At the HSE06-D3(BJ)//r²SCAN+rVV10 level, the reaction [C11H19O2]* + MoCl5 → Cl* + [C11H19O2]MoCl4 at a full inhibitor layer of 2,2,6,6-tetramethyl-3,5-heptanedione (enol) (bound by Hthd + NH2* → C11H19O2* + NH3; 1.7 per nm²), less one molecule per cell, on amorphous Si3N4 with 4.3 NH2 and 4.3 NH per nm² (1.16 nm² cell) (remark: not checked against measurements; a higher saddle may lie on the way; from a constrained structure, not a true saddle; its edge-sharing tetrahedra may be unusually reactive; its electronic state is in doubt; one patch of a glass that a learned potential made; the adsorbed precursor is ionized, so this holds only at about one per cell; the reference layer relaxed to a lower form; the slab has a lower form) shows an activation barrier relative to the adsorbed state of 3.87 eV.

According to rev-vdW-DF2//r²SCAN+rVV10, the reaction NH3(g) → NH2* + H* (dissociative adsorption; NH2 goes to the Si atom and H to the C atom) at two bonded surface atoms (bare Si and bare C) on otherwise H-saturated 4H-SiC(11-20) (cell cross-section 1.07 nm² parallel to the surface) (remark: r2SCAN+rVV10 missed its lab check on barriers) has an Ea from the adsorbed state of 0.49 eV, a TS energy vs. separated reactants of -0.88 eV and a reverse activation energy of 2.35 eV.

According to rev-vdW-DF2//r²SCAN+rVV10, the reaction Br* + H* → HBr(g) (recombinative desorption) at two neighbouring rebonded atoms at a step's foot (Si-Br and Ge-H) on 2×1-reconstructed Si(001) with rebonded SB steps and no spectator adsorbates (cell cross-section 4.73 nm² parallel to the surface) (remark: r2SCAN+rVV10 missed its lab check on barriers; a structure isn't fully relaxed; no saddle was found; the steps were kept buckled, though a level form with spins is lower in some methods) has an activation barrier of 2.33 eV.

At the HSE06-D3(BJ)//r²SCAN+rVV10 level, the reaction O-Si(nPr)Cl2* + H2O + H2O → O-Si(nPr)Cl(OH)* + HCl + H2O (co-reactant's ligand exchange; following O-H* + Si(nPr)Cl3 → O-Si(nPr)Cl2* + HCl; the grafted Si is bonded to one O of the surface) on low-cristobalite SiO2(101) with 4.9 single silanol groups per square nanometre (cell cross-section 1.63 nm² parallel to the surface) (remark: r2SCAN+rVV10 missed its lab check on barriers; a higher saddle may lie on the way; a lower path may exist) shows an Ea from the adsorbed state of 0.95 eV, a TS energy vs. separated reactants of -0.20 eV, a reverse barrier from the adsorbed products of 0.79 eV and an energetic span δE, max(Ej − Ei) with state j after state i, desorption included of 0.98 eV.

At the HSE06-D3(BJ)//r²SCAN+rVV10 with a CCSD(T) cluster correction level, the reaction SiCl2(g) → SiCl2* (addition to dangling bonds; the Si atom bridges the two sites) at the two atoms of one dimer (bare Si and bare Si) on otherwise H-covered Si(001)-2×1 (2.36 nm² cell) (remark: r2SCAN+rVV10 missed its lab check on barriers; a lower path may exist) shows an Ea from the adsorbed state of 0.99 eV, a TS energy vs. separated reactants of -1.04 eV and a reverse activation energy of 1.59 eV.

According to RPBE//r²SCAN+rVV10, the reaction H2(g) + Cl* → H* + HCl(g) (exchange with a surface group; the molecule's H atom bonds to the surface group's Cl atom, and the rest of the molecule stays on the surface) at a surface Ga atom on otherwise bare GaN(11-20) (H bonded to a neighbouring N, A = 1.14 nm² per cell) (remark: not checked against measurements; the saddle covers only part of the step) has an Ea from the adsorbed state of 1.11 eV, a TS energy vs. separated reactants of 1.19 eV, a reverse barrier height with respect to an intermediate of 0.71 eV and an energetic span δE, max(Ej − Ei) with state j after state i, desorption included of 1.19 eV.

At the r²SCAN+rVV10 level, the reaction BuNH2 → C4H10N* + H* (by C-H scission; BuNH2 = butylamine) on bare Ru(0001) surface (cell footprint 1.01 nm²) (remark: this method missed its lab check on barriers) shows an activation barrier relative to the adsorbed state of 0.59 eV and an apparent activation energy relative to the separated reactants of -1.25 eV.

At the HSE06-D3(BJ)//r²SCAN+rVV10 level, the reaction O-H* + Si2Cl6 → O-Si(SiCl3)Cl2* + HCl (first ligand exchange; SiCl3 = trichlorosilyl) on hydroxylated (111) surface of bixbyite-type In2O3, bearing 3.4 bridging OH groups per square nanometre (cell cross-section 1.78 nm² parallel to the surface) (remark: r2SCAN+rVV10 missed its lab check on barriers; other bonds change too) shows an Ea from the adsorbed state of 0.43 eV, a TS energy vs. separated reactants of -1.43 eV and an energetic span δE, max(Ej − Ei) with state j after state i, desorption included of 0.76 eV.

According to r²SCAN+rVV10, the etch step HF(g) → F (on 1 Ti) + H (on 1 O) (HF splitting its H-F bond, starting over Ti and O) on bare anatase TiO2(101) (1.16 nm² cell) (remark: not checked against measurements) has an Ea from the adsorbed state of 0.15 eV, an ETS relative to the separated reactants of -0.55 eV and a reverse activation energy of 0.68 eV.

At the optB88-vdW//r²SCAN+rVV10 level, the reaction OH* + AcOH → OAc* + H2O (AcOH = acetic acid) on amorphous HfO2 surface bearing 6.7 OH groups per nm² (cell footprint 1.19 nm²) (remark: r2SCAN+rVV10 missed its lab check on barriers; one patch of a glass that a learned potential made) shows an activation barrier relative to the adsorbed state of 0.23 eV and an apparent activation energy relative to the separated reactants of -1.06 eV.

At the HSE06-D3(BJ)//r²SCAN+rVV10 level, the reaction O-H* + SiMe3(NMe2) → O-SiMe3* + HNMe2 (first ligand exchange) on OH-covered wurtzite ZnO(0001) with 5.6 bridging OH groups per nm² (cell cross-section 1.08 nm² parallel to the surface) (remark: r2SCAN+rVV10 missed its lab check on barriers; a higher saddle may lie on the way; a more strongly bound state lies off this path; the polar slab has an unscreened field) shows an Ea from the adsorbed state of 0.81 eV and an energetic span δE, max(Ej − Ei) with state j after state i, desorption included of 0.81 eV.

According to HSE06-D3(BJ)//r²SCAN+rVV10, the reaction H2Se(g) → SeH* + H* (dissociative adsorption) at the two atoms of one dimer (bare Ge and bare Ge) on Ge(001)-(2×1):H surface, apart from the reacting sites (cell cross-section 2.56 nm² parallel to the surface) (remark: r2SCAN+rVV10 missed its lab check on barriers) has an Ea from the adsorbed state of 0.12 eV, a TS energy vs. separated reactants of -0.69 eV and a reverse activation energy of 1.45 eV.